Calculated properties

formula	space group	case	functional	remark	result
NbAs	No. 109	free-standing (001) slab, 1.18 nm thick,, asymmetric slab of 8 atomic layers, ordered Cl adlayer (8.3 atoms/nm²) on the Nb-terminated top surface, 300 K, transport along the lower-conductivity in-plane <100> direction	RPBE on rescaled r2SCAN geometries	not checked against measurements	ballistic conductance normalised to width 3.54 G₀/nm; G_ballistic/A 0.231 ×10¹⁵ S/m²; specific ballistic conductance (G/A) divided by its bulk value 4.32; conductivity relative to bulk at the same constant relaxation time 2.74; ballistic conductance ratio G/G_clean (same crystallographic direction) 0.835
ScAl3	No. 221	free-standing (100) slab, 0.61 nm thick,, 3 atomic planes, Al termination on each side, ordered Cl adsorption on the top surface at 6 atoms nm⁻², [011] transport at 300 K	r2SCAN meta-GGA	not checked against measurements	G_ball/W (ΔEF = -0.2 eV) 4.20 G₀/nm; G_ball/W (ΔEF = -0.1 eV) 4.26 G₀/nm; G_ball/W (ΔEF = +0.1 eV) 4.67 G₀/nm; G_ball/W (ΔEF = +0.2 eV) 4.46 G₀/nm
MoP	P-6m2	free-standing 0.8 nm thick (0001) film, 5 atomic layers, both faces Mo-terminated, with 5.5 Cl atoms/nm² adsorbed in an ordered layer on the top face, 300 K, current along [1-100]	RPBE on rescaled r2SCAN geometries	not checked against measurements; the adsorbed atoms are so close that they probably repel and overlap	G_ball/W (ΔEF = -0.2 eV) 8.87 G₀/nm; G_ball/W (ΔEF = -0.1 eV) 8.03 G₀/nm; G_ball/W (ΔEF = +0.1 eV) 6.13 G₀/nm; G_ball/W (ΔEF = +0.2 eV) 6.44 G₀/nm
TaAs	No. 109	free-standing (100) slab, 0.52 nm thick,, number of atomic layers: 3, T: 300 K, transport axis: [010]	RPBE on rescaled r2SCAN geometries	not checked against measurements	G_ball/W (ΔEF = -0.2 eV) 3.54 G₀/nm; G_ball/W (ΔEF = -0.1 eV) 3.93 G₀/nm; G_ball/W (ΔEF = +0.1 eV) 2.89 G₀/nm; G_ball/W (ΔEF = +0.2 eV) 2.01 G₀/nm
AlRh	No. 221	free-standing (100) slab, 1.94 nm thick,, 13 atomic layers, Al-terminated on both sides, T = 300 K, transport along [011]	RPBE on rescaled r2SCAN geometries	not checked against measurements	ballistic conductance normalised to width 13.9 G₀/nm; G_ballistic/A 0.550 ×10¹⁵ S/m²; specific ballistic conductance (G/A) divided by its bulk value 1.31; conductivity relative to bulk at the same constant relaxation time 0.982; ratio of majority-spin to total ballistic conductance 62 %
TiN	No. 225	free-standing (100) slab, 0.85 nm thick,, number of atomic layers: 4, T: 300 K, transport axis: [001]	PBEsol on rescaled r2SCAN geometries	not checked against measurements	ballistic conductance normalised to width 12.2 G₀/nm; G_ballistic/A 1.13 ×10¹⁵ S/m²; specific ballistic conductance (G/A) divided by its bulk value 0.994; conductivity relative to bulk at the same constant relaxation time 0.859
Al	No. 225	free-standing (110) slab, 2.96 nm thick,, number of atomic layers: 21, T: 300 K, transport axis: [001]	r2SCAN meta-GGA	not checked against measurements	G_ball/W (ΔEF = -0.2 eV) 44.5 G₀/nm; G_ball/W (ΔEF = -0.1 eV) 46.6 G₀/nm; G_ball/W (ΔEF = +0.1 eV) 44.3 G₀/nm; G_ball/W (ΔEF = +0.2 eV) 43.7 G₀/nm
Ir	No. 225	free-standing (110) slab, 1.09 nm thick,, thickness: 8 atomic layers, top-side adsorbate: ordered N at 9.5 atoms/nm², temperature: 300 K, transport direction: [001]	RPBE on rescaled r2SCAN geometries	not checked against measurements	G_ball/W (ΔEF = -0.2 eV) 12.8 G₀/nm; G_ball/W (ΔEF = -0.1 eV) 13.6 G₀/nm; G_ball/W (ΔEF = +0.1 eV) 13.8 G₀/nm; G_ball/W (ΔEF = +0.2 eV) 13.5 G₀/nm